Compound & Symmetry & System & Method & Remark & Result \\
\hline
NiB & P63/mmc & - & AM05 & - & electronic density of states near the Fermi level (within about 0.2 eV) 0.635 states/eV per atom; avg. Fermi velocity v$_{F}$ 3.432 10⁵ m/s \\
MgAuIn & F$\bar{4}$3m, No. 216 & - & r2SCAN & - & electronic density of states near the Fermi level (within about 0.2 eV) 0.378 states/eV per atom; avg. Fermi velocity v$_{F}$ 11.15 10⁵ m/s \\
SrMg$_{2}$Zn$_{2}$Ga$_{2}$ & R$\bar{3}$m, No. 166 & - & AM05 & - & electronic density of states near the Fermi level (within about 0.2 eV) 0.261 states/eV per atom \\
PbSi$_{2}$Ge$_{2}$ & Cm, No. 8 & - & r2SCAN & - & electronic density of states near the Fermi level (within about 0.2 eV) 0.043 states/eV per atom \\
W$_{4}$NbC$_{5}$ & Amm2, No. 38 & - & vdW-DF2 & - & electronic density of states near the Fermi level (within about 0.2 eV) 0.378 states/eV per atom \\
Bi2SnTe & I-42d & - & PBEsol & - & electronic density of states near the Fermi level (within about 0.2 eV) 0.615 states/eV per atom \\
MgTiNi$_{4}$ & F$\bar{4}$3m, No. 216 & - & rMS-RPBEl & - & electronic density of states near the Fermi level (within about 0.2 eV) 0.716 states/eV per atom \\
Ag2In2Se3S & Pm & +1% uniaxial strain along [010] & PBEsol & - & electronic density of states near the Fermi level (within about 0.2 eV) 0.054 states/eV per atom; strain energy 0.310 meV per atom; longitudinal stress in uniaxial tension (+) or compression (−) 0.403 GPa \\
NbPd$_{2}$ & I4/mmm, No. 139 & - & r²SCAN+SOC & - & electronic density of states near the Fermi level (within about 0.2 eV) 0.616 states/eV per atom; avg. Fermi velocity v$_{F}$ 3.646 10⁵ m/s \\
BaSrSb2As2 & Pm & - & WC & doubtful & electronic density of states near the Fermi level (within about 0.2 eV) 0.284 states/eV per atom \\
Fe6SiGe2 & P-62m & - & PBEsol+SOC & - & electronic density of states near the Fermi level (within about 0.2 eV) 0.664 states/eV per atom; maximum site-projected spin moment 2.250 μ_B; largest single-atom μ$_{orb}$ (magnitude) 0.058 μ_B \\
Mg$_{6}$Ir$_{2}$Rh & P$\bar{3}$m1, No. 164 & - & LDA (VWN) & - & electronic density of states near the Fermi level (within about 0.2 eV) 0.337 states/eV per atom \\
HfTiSe2Te2 & P2/m & +2% uniaxial strain along [010] & optB88-vdW & - & electronic density of states near the Fermi level (within about 0.2 eV) 0.278 states/eV per atom; strain energy 2.009 meV per atom; longitudinal stress in uniaxial tension (+) or compression (−) 1.251 GPa \\
Nb3Ru & Fm-3m & - & SCAN+rVV10 & - & electronic density of states near the Fermi level (within about 0.2 eV) 0.538 states/eV per atom; avg. Fermi velocity v$_{F}$ 5.425 10⁵ m/s; total energy with respect to the P4/mmm structure 11.94 meV per atom \\
Mo$_{2}$Co$_{3}$Ni & P$\bar{6}$m2, No. 187 & - & PBEsol & doubtful & electronic density of states near the Fermi level (within about 0.2 eV) 1.123 states/eV per atom; electron spin polarization in an energy window around E$_{F}$ -20.54 %; maximum site-projected spin moment 0.972 μ_B \\
Sc$_{4}$CNO$_{2}$ & I4/mmm, No. 139 & - & optB88-vdW & - & electronic density of states near the Fermi level (within about 0.2 eV) 0.193 states/eV per atom \\
TiMoS$_{2}$Te$_{2}$ & P3m1, No. 156 & +3% [11$\bar{2}$0]/[0001] shear strain & SCAN+rVV10 & - & electronic density of states near the Fermi level (within about 0.2 eV) 0.246 states/eV per atom; strain energy -0.101 meV per atom; shear stress σ$_{s}$ 0.304 GPa \\
Cu4 S1 Se1 Te2 & P3m1 & +3% biaxial strain in the (10-10) plane & r2SCAN & - & electronic density of states near the Fermi level (within about 0.2 eV) 0.732 states/eV per atom; strain energy 7.904 meV per atom; mean in-plane stress (negative in compression) 1.940 GPa \\
Fe$_{4}$Al$_{3}$ & I4/mmm, No. 139 & +3% [001] uniaxial strain & v2-sregTM & - & electronic density of states near the Fermi level (within about 0.2 eV) 0.504 states/eV per atom; electron spin polarization in an energy window around E$_{F}$ -8.67 %; maximum site-projected spin moment 2.400 μ_B \\
InAl4N4As & R3m & - & HSE06 & doubtful & electronic density of states near the Fermi level (within about 0.2 eV) 0.053 states/eV per atom \\
Si2CGe & Fmm2 & -0.8% uniaxial strain along [001] & GFN1-xTB (tight binding) & - & electronic density of states near the Fermi level (within about 0.2 eV) 0.084 states/eV per atom; strain energy 0.448 meV per atom; longitudinal stress in uniaxial tension (+) or compression (−) -1.006 GPa \\
Fr$_{2}$ZnF$_{5}$ & P4/mmm, No. 123 & +2% [110] uniaxial strain, lateral dimensions fixed & optB88-vdW & doubtful: the average over energy may be far from the value at the Fermi level itself, and can even change the other way & electronic density of states near the Fermi level (within about 0.2 eV) 0.900 states/eV per atom \\
Ir$_{4}$NiSi$_{2}$ & R$\bar{3}$m, No. 166 & - & PBEsol & - & electronic density of states near the Fermi level (within about 0.2 eV) 0.585 states/eV per atom \\
WMn$_{2}$Ga & Fm$\bar{3}$m, No. 225 & - & r²SCAN+rVV10 & - & electronic density of states near the Fermi level (within about 0.2 eV) 0.397 states/eV per atom; avg. Fermi velocity v$_{F}$ 3.865 10⁵ m/s; electron spin polarization in an energy window around E$_{F}$ -8.14 %; maximum site-projected spin moment 3.278 μ_B \\
BaAgGe3 & I4mm & - & HSE06 & - & electronic density of states near the Fermi level (within about 0.2 eV) 0.172 states/eV per atom \\
Al2In2PAs3 & C2/m & - & SOGGA & - & electronic density of states near the Fermi level (within about 0.2 eV) 0.408 states/eV per atom \\
MgNiCuZn & F-43m & at 10 GPa & SCAN & - & electronic density of states near the Fermi level (within about 0.2 eV) 0.385 states/eV per atom; avg. Fermi velocity v$_{F}$ 8.234 10⁵ m/s \\
CoZn$_{2}$ & P$\bar{3}$m1, No. 164 & - & PBEsol & - & electronic density of states near the Fermi level (within about 0.2 eV) 0.901 states/eV per atom; avg. Fermi velocity v$_{F}$ 2.897 10⁵ m/s; electron spin polarization in an energy window around E$_{F}$ -55.75 %; maximum site-projected spin moment 1.259 μ_B \\
CuIn$_{3}$Sb$_{2}$S$_{2}$ & P$\bar{4}$m2, No. 115 & - & TM & - & electronic density of states near the Fermi level (within about 0.2 eV) 0.228 states/eV per atom \\
Ni3PtAl4 & Pmmm & on the lattice of Ru3PtAl4 & HSE06 & - & electronic density of states near the Fermi level (within about 0.2 eV) 0.277 states/eV per atom \\
PtAu$_{5}$ & Cmmm, No. 65 & (100) biaxial strain, ε = -2.4% & rMS-RPBEl & - & electronic density of states near the Fermi level (within about 0.2 eV) 0.292 states/eV per atom; strain energy 9.914 meV per atom; mean in-plane stress (negative in compression) -4.559 GPa \\
Ti$_{2}$SiGe$_{3}$ & Amm2, No. 38 & in the Mo$_{2}$SiGe$_{3}$ lattice & SCAN & - & electronic density of states near the Fermi level (within about 0.2 eV) 0.757 states/eV per atom \\